## bare Si-Co-Si-terminated CoSi2(111) surface, full inhibitor layer of (dimethylamino)trimethylsilane (bound by SiMe3(NMe2) → SiC5H14N* + H*), 1.10 nm² supercell, coverage of 2.7 molecules/nm²
r2SCAN+rVV10 results
remark: this method missed its lab check on layers' densities and losses
mean reaction energy per molecule: -0.90 eV
reaction energy of putting back the most weakly held molecule: -0.67 eV

## H diffusion into the Mo(110) surface, 1.8 H atoms/nm², from the lowest-energy site within 2.15 Å below the surface to the lowest-energy site at a depth of 2.15–4.3 Å
BEEF-vdW on rescaled rev-vdW-DF2 geometries results
overall energy barrier without zero-point correction: 0.23 eV

## free pair of neutral potassium and lanthanum atoms, lowest potential curve found, separated-atom asymptote set to zero
scalar-relativistic CCSD(T) results
remark: not checked against measurements
E_int at R = 0.45 Å: 2440.9 eV
E_int at R = 0.5 Å: 1818.8 eV
E_int at R = 0.6 Å: 1028.6 eV
E_int at R = 0.7 Å: 618.6 eV
E_int at R = 0.8 Å: 398.9 eV
E_int at R = 0.9 Å: 269.7 eV

## aqueous germanium–hydrogen bond oxidation in the Ge(SiH3)F2–H cluster model of SiGe with HO2⁻ as the oxidizing agent, 3 additional explicit water molecules, 1 M etchant, stepwise oxidation
LC-ωPBE-D3(BJ)/SMD//B3LYP-D4 results
remark: this method missed its lab check; ωB97M-V's barriers for Ge and SiGe are far above those from measured etch rates
largest free energy barrier at 25 °C measured from the reactants or any preceding on- or off-pathway minimum: 147.6 kJ mol⁻¹
log10 of the Eyring rate constant per bond (s⁻¹) at 25 °C and 1 M etchant: -13.1

## interface-adjacent H interstitial in the Al2O3/GaN(0001) heterostructure, interface 2: Al2O3 on the (000-1) N-terminated face of GaN, site 5.1 Å into the GaN, bonded to 1 N at q = +1, to 3 Ga at q = -1
DFT-HSE06 results
remark: one site in one model; one charge is only metastable; this method missed its lab check
(+1/0) charge transition level above the VBM of GaN: 3.95 eV
trap depth below the GaN conduction band edge, +1/0 transition: -0.74 eV
+1/0 CTL referenced to the VBM of amorphous Al2O3: 5.44 eV
Ec − E(+1/0), amorphous Al2O3: 0.00 eV

## reaction AlH2(EtCp)* → AlH2* + (EtCp)* on Al/Ni-terminated NiAl(110)
harmonic transition-state theory on rev-vdW-DF2 results
remark: this method missed its lab check on barriers; the saddle has no imaginary mode on a rigid slab; the barrier may be far too high, as the path may not begin at the reactant's lowest pose; DFT didn't follow the whole path; the saddle is mainly another motion than the bond's breaking
log10(kf/s⁻¹) at 200 °C: 5.2
log10(kf/s⁻¹) at 300 °C: 6.3
log10(kf/s⁻¹) at 400 °C: 7.1
log10 of the backward rate constant in site⁻¹ s⁻¹ at 300 °C and unit coverages: 9.9
log10 of the reactive sticking probability at 300 °C: 0.0

## B2 IrAl, (111)-oriented single crystal, current direction [10-1], completely diffuse boundary scattering at the surfaces
r2SCAN + a Boltzmann size-effect model results
remark: not checked against measurements; its bulk resistivity comes from a calculation that missed its lab check
film resistivity ρ at t = 5 nm, T = 295 K: 25.8 μΩ·cm
film resistivity ρ at t = 10 nm, T = 295 K: 16.4 μΩ·cm
film resistivity ρ at t = 20 nm, T = 295 K: 10.8 μΩ·cm

## clean Cu(111) vs. SiOCH modelled as methylated a-SiO2 with 2.8 Si-CH3/nm² and 1.4 OH/nm², initial uptake of pentakis(dimethylamido)tantalum after the inhibitor butanethiol (100 Pa; a layer with a one-molecule gap in each cell wherever it stays), 10 Pa precursor partial pressure
transition-state theory on rev-vdW-DF2//r2SCAN+rVV10 (no better than guessing on published processes) results
remark: this method missed its lab check on sticking probabilities; first steps on ideal surfaces, not a film's selectivity; one patch of a glass that a learned potential made; the limits are for a further step that takes 1 s or no time; the slab may have a lower form; this approach missed its lab check on selectivity; uptake on Cu(111) is rough
lower bound on the base-10 logarithm of the uptake rate on Cu(111) relative to SiOCH at 150 °C: -39.6
lower bound on the base-10 logarithm of the uptake rate on Cu(111) relative to SiOCH at 250 °C: -33.1
upper bound of log_10(r_Cu(111)/r_SiOCH), r = uptake rate, at 150 °C: -31.2
upper bound of log_10(r_Cu(111)/r_SiOCH), r = uptake rate, at 250 °C: -26.3

## a-InGaZnO4 obtained at a quenching rate of 3 K ps⁻¹, O atom (bonded to 1 In and 2 Ga; 2.95 Å from the defect) at an O vacancy holding one H (charge +1; as H on metal; the missing O was bonded to 2 Ga and 2 Zn; nearest metals Zn at 1.6 Å, Zn at 2.2 Å, Ga at 2.3 Å, Ga at 2.6 Å and Ga at 3.5 Å)
DFT-r2SCAN results
remark: such values missed their lab check; a learned potential made the glass
electric quadrupole coupling constant C_Q of the O-17 nucleus: 5.74 MHz
quadrupolar asymmetry parameter ηQ: 0.43

## octafluorocyclobutane adsorbed on bare Si(100), with buckled dimers (p(2×2)), non-dissociative adsorption, θ = 0.85 nm⁻²
rev-vdW-DF2//r2SCAN+rVV10 results
remark: the same calculation in r2SCAN+rVV10 missed its lab check; at best metastable, as a reacted form is lower in r2SCAN+rVV10
E_slab+ads − E_slab − E_ads,free: -0.33 eV

## the gas-phase ligand exchange RuCl2(CO)3 + Si2H6 → RuHCl(CO)3 + SiH3SiH2Cl
transition-state theory with Eckart tunneling on PW6B95-D3(BJ)//ωB97X-D3(BJ) results
remark: not checked against measurements; overstated, as the saddle lies below the reactants
base-10 logarithm of the limiting high-pressure rate constant k∞ in cm³ molecule⁻¹ s⁻¹ at 100 °C: -9.5
base-10 logarithm of the limiting high-pressure rate constant k∞ in cm³ molecule⁻¹ s⁻¹ at 200 °C: -9.9
base-10 logarithm of the limiting high-pressure rate constant k∞ in cm³ molecule⁻¹ s⁻¹ at 300 °C: -10.7
base-10 logarithm of the limiting high-pressure rate constant k∞ in cm³ molecule⁻¹ s⁻¹ at 400 °C: -11.3

## Si(001)-(2×1):H with one Ga atom in the nearest like top-layer position not directly bonded to the reaction site, which is itself not part of the H coverage, reaction SiH2Cl2(g) → SiH2Cl* + Cl* (dissociative adsorption) at the two atoms of one dimer (bare Si and bare Si), bare Ga (no H), cell area 2.36 nm²
HSE06-D3(BJ)//r2SCAN+rVV10 with a ωB97M-V cluster correction results
remark: not checked against measurements
ΔE_ads before reaction (negative if bound): -0.61 eV
E(product) − E(separated reactants): -2.51 eV

## corundum (Al2O3), C-H pair (C_O–H_i), charge +1, atom: Al with 5 O at 1.83 to 2.01 Å, 1 H at 1.89 Å and 1 C at 2.10 Å, 1.9 Å from the defect
DFT-r2SCAN results
ground-state q_Bader(Al): 2.48 e
shift in the QTAIM atomic charge of Al from its value in the defect-free crystal: -0.03 e

## α-quartz GeO2 (space group P3121), N on O's site, charge -1, atom: Ge with 1 N at 1.75 Å and 3 O at 1.79 to 1.80 Å, 1.8 Å from the defect
DFT-r2SCAN results
ground-state q_Bader(Ge): 2.35 e
shift in the QTAIM atomic charge of Ge from its value in the defect-free crystal: -0.17 e

## amorphous Si3N4 with surface densities of 4.3 NH2 and 4.3 NH per nm², reaction N-H* + RuCp2 → N-Ru(C5H5)* + CpH (RuCp2 = bis(cyclopentadienyl)ruthenium) at a full inhibitor layer of acetylacetone (enol) (bound by Hacac + NH2* → C5H7O2* + NH3; 3.4 per nm²), less one molecule per cell,, 1.16 nm² slab cell, gas phase at 10 Pa
transition-state theory on HSE06-D3(BJ)//r2SCAN+rVV10 results
remark: not checked against measurements; its edge-sharing tetrahedra may be unusually reactive; one patch of a glass that a learned potential made; the slab has a lower form; with estimated vibrations
Arrhenius Ea of the reaction from the adsorbed state at 250 °C: 3.94 eV
log10 of the surface reaction rate constant relative to the adsorbed state, k in s⁻¹, T = 250 °C: -26.2
log10(k_−1/s⁻¹) for the reverse step at 250 °C: 7.5
log10 of the reaction probability per surface collision at 250 °C: -36.5

## low-density non-crystalline SiO2, one Ne atom, site of lowest insertion energy in one supercell, nearest atom of the unperturbed glass 3.05 Å from its center, tightest contact Ne–O 3.06 Å, thermal motion neglected
r2SCAN+rVV10 results
remark: the glass is a bond-switching model
net Bader charge of the neon atom: -0.01 e
maximum host-atom displacement: 0.01 Å
glass strain energy: 0.00 eV